Computed values

formula & space group & case & method & result \\
\hline
MnGaGe & P4/nmm & spins ferromagnetic & DFT (LDA) & density of states within about 0.4 eV of the Fermi energy 0.658 states/eV per atom; near-E$_F$ spin polarization -13.93 % \\
Cd$_5$CuO$_6$ & P31m, trigonal & - & DFT-PBEsol & density of states within about 0.4 eV of the Fermi energy 0.353 states/eV per atom; near-E$_F$ spin polarization -63.18 %; largest atomic spin magnetic moment 0.561 μB \\